{"compound": "SiIn", "space_group": "I-4m2, no. 119", "method": "PBE", "near-Fermi-level density of states (DOS, window half-width ≈ 0.2 eV) [states/eV per atom]": 0.508, "average vF [10⁵ m/s]": 9.980}
{"compound": "Nb2CSi", "space_group": "R-3m, no. 166", "method": "PBE", "near-Fermi-level density of states (DOS, window half-width ≈ 0.2 eV) [states/eV per atom]": 0.667, "average vF [10⁵ m/s]": 4.631}
{"compound": "HgCaH3F", "space_group": "Amm2, no. 38", "method": "r2SCAN", "near-Fermi-level density of states (DOS, window half-width ≈ 0.2 eV) [states/eV per atom]": 0.116}
{"compound": "PbSnAsBi", "space_group": "R3m, no. 160", "method": "AM05", "near-Fermi-level density of states (DOS, window half-width ≈ 0.2 eV) [states/eV per atom]": 0.384, "average vF [10⁵ m/s]": 6.743}
{"compound": "simple cubic Sb", "system": "under 0.5 GPa pressure", "method": "LDA", "near-Fermi-level density of states (DOS, window half-width ≈ 0.2 eV) [states/eV per atom]": 0.468, "average vF [10⁵ m/s]": 16.34}
{"compound": "Au2Ag3In3", "space_group": "Pmm2", "system": "-4.5% uniaxial strain along [100], other dimensions held", "method": "vdW-DF-cx", "near-Fermi-level density of states (DOS, window half-width ≈ 0.2 eV) [states/eV per atom]": 0.264}
{"compound": "IrSi", "space_group": "Pm-3m", "method": "PBEsol", "near-Fermi-level density of states (DOS, window half-width ≈ 0.2 eV) [states/eV per atom]": 1.144, "average vF [10⁵ m/s]": 3.428, "total-energy difference E − E_Pnma [meV per atom]": 407.8}
{"compound": "AlAg3", "space_group": "I4/mmm, no. 139", "method": "PBEsol", "near-Fermi-level density of states (DOS, window half-width ≈ 0.2 eV) [states/eV per atom]": 0.313, "average vF [10⁵ m/s]": 10.50}
{"compound": "Pd2La", "space_group": "P6/mmm, no. 191", "method": "PBEsol+SOC", "near-Fermi-level density of states (DOS, window half-width ≈ 0.2 eV) [states/eV per atom]": 0.626, "average vF [10⁵ m/s]": 4.051}
{"compound": "IrMoTi2", "space_group": "Fm-3m, no. 225", "system": "in the unit cell of Ti2MoAl", "method": "PBEsol", "near-Fermi-level density of states (DOS, window half-width ≈ 0.2 eV) [states/eV per atom]": 0.838, "average vF [10⁵ m/s]": 3.809}
{"compound": "Pd2LaGe2", "space_group": "I4/mmm, no. 139", "system": "[100]–[001] shear strain: +2.25%", "method": "PBE", "near-Fermi-level density of states (DOS, window half-width ≈ 0.2 eV) [states/eV per atom]": 0.566, "elastic strain energy [meV per atom]": 1.514, "shear stress τ [GPa]": 1.090}
{"compound": "WTaCN", "space_group": "P3m1, no. 156", "method": "rev-vdW-DF2", "near-Fermi-level density of states (DOS, window half-width ≈ 0.2 eV) [states/eV per atom]": 0.300, "average vF [10⁵ m/s]": 2.912}
{"compound": "CuCo", "space_group": "P-6m2, no. 187", "system": "-1.6% equibiaxial strain in (11-20)", "method": "r2SCAN", "near-Fermi-level density of states (DOS, window half-width ≈ 0.2 eV) [states/eV per atom]": 0.597, "average vF [10⁵ m/s]": 4.838, "DOS spin polarization near EF [%]": -54.21, "max. atomic spin moment ms [μB]": 1.924}
{"compound": "In2CuGeO6", "space_group": "P-6m2, no. 187", "system": "+1.5% equibiaxial strain in (11-20)", "method": "PBEsol+D3(BJ)", "remark": "doubtful", "near-Fermi-level density of states (DOS, window half-width ≈ 0.2 eV) [states/eV per atom]": 0.115, "DOS spin polarization near EF [%]": 10.00}
{"compound": "NbSe2", "system": "sheet, +2% uniaxial strain along a shortest lattice vector, other dimensions held", "method": "WC", "near-Fermi-level density of states (DOS, window half-width ≈ 0.2 eV) [states/eV per atom]": 0.928, "elastic strain energy [meV per atom]": 3.803, "uniaxial stress as force per unit width (positive for tension) [N/m]": 1.761}
{"compound": "Sc2Zr3Al3", "space_group": "Amm2", "method": "PBE", "near-Fermi-level density of states (DOS, window half-width ≈ 0.2 eV) [states/eV per atom]": 0.876}
{"compound": "Nb2S5", "space_group": "I4/mmm, no. 139", "method": "PBEsol", "near-Fermi-level density of states (DOS, window half-width ≈ 0.2 eV) [states/eV per atom]": 0.444}
{"compound": "GaAuTe2", "space_group": "R3m, no. 160", "method": "PBE", "near-Fermi-level density of states (DOS, window half-width ≈ 0.2 eV) [states/eV per atom]": 0.271, "Voigt–Reuss–Hill shear modulus [GPa]": 11.80, "E_VRH [GPa]": 32.48, "C11 [GPa]": 65.11, "C12 [GPa]": 46.10, "C13 [GPa]": 27.12}
{"compound": "ordered Sn0.3Ge0.3Si0.4", "space_group": "Imm2, no. 44", "method": "r2SCAN+rVV10", "remark": "doubtful", "near-Fermi-level density of states (DOS, window half-width ≈ 0.2 eV) [states/eV per atom]": 0.065}
{"compound": "CuAg2Co", "space_group": "P2/m, no. 10", "method": "r2SCAN", "near-Fermi-level density of states (DOS, window half-width ≈ 0.2 eV) [states/eV per atom]": 0.405, "average vF [10⁵ m/s]": 6.551, "DOS spin polarization near EF [%]": -32.52, "max. atomic spin moment ms [μB]": 1.932}
{"compound": "TiWCr2C2", "space_group": "P4mm", "method": "PBEsol", "near-Fermi-level density of states (DOS, window half-width ≈ 0.2 eV) [states/eV per atom]": 0.603}
{"compound": "Mo3W2Nb", "space_group": "C2/m, no. 12", "method": "rev-vdW-DF2", "near-Fermi-level density of states (DOS, window half-width ≈ 0.2 eV) [states/eV per atom]": 0.469}
{"compound": "Al2SrSi2", "space_group": "P-3m1, no. 164", "method": "PBE", "near-Fermi-level density of states (DOS, window half-width ≈ 0.2 eV) [states/eV per atom]": 0.131}
{"compound": "Zr2MnCoSe2", "space_group": "R3m", "method": "LDA", "remark": "doubtful", "near-Fermi-level density of states (DOS, window half-width ≈ 0.2 eV) [states/eV per atom]": 0.079}
{"compound": "CrTaN2", "space_group": "Pmm2, no. 25", "method": "r2SCAN", "near-Fermi-level density of states (DOS, window half-width ≈ 0.2 eV) [states/eV per atom]": 0.456, "average vF [10⁵ m/s]": 2.604}
{"compound": "TaWMo2C4", "space_group": "P-6m2", "method": "LDA (VWN)", "near-Fermi-level density of states (DOS, window half-width ≈ 0.2 eV) [states/eV per atom]": 0.304}
{"compound": "ZrTiTe4", "system": "sheet, +1.5% biaxial strain in its plane", "method": "PBEsol", "remark": "doubtful", "near-Fermi-level density of states (DOS, window half-width ≈ 0.2 eV) [states/eV per atom]": 0.313}
{"compound": "α-Zr", "space_group": "P6_3/mmc, no. 194", "method": "PBEsol", "near-Fermi-level density of states (DOS, window half-width ≈ 0.2 eV) [states/eV per atom]": 1.040, "average vF [10⁵ m/s]": 3.239}
{"compound": "CdSiAsCl", "space_group": "P3m1, no. 156", "system": "in the unit cell of CdSiSbCl", "method": "LDA", "near-Fermi-level density of states (DOS, window half-width ≈ 0.2 eV) [states/eV per atom]": 0.390}
{"compound": "Mo5Nb2", "space_group": "Fmmm, no. 69", "system": "ε_[100] = -1%, uniaxial", "method": "PBE", "near-Fermi-level density of states (DOS, window half-width ≈ 0.2 eV) [states/eV per atom]": 0.533}
{"compound": "MnTe", "space_group": "P6_3/mmc, no. 194", "method": "PW91", "remark": "doubtful", "near-Fermi-level density of states (DOS, window half-width ≈ 0.2 eV) [states/eV per atom]": 0.282}
{"compound": "PtPdVSi", "space_group": "Pmc21", "method": "WC", "near-Fermi-level density of states (DOS, window half-width ≈ 0.2 eV) [states/eV per atom]": 0.834, "DOS spin polarization near EF [%]": 29.57, "max. atomic spin moment ms [μB]": 0.997}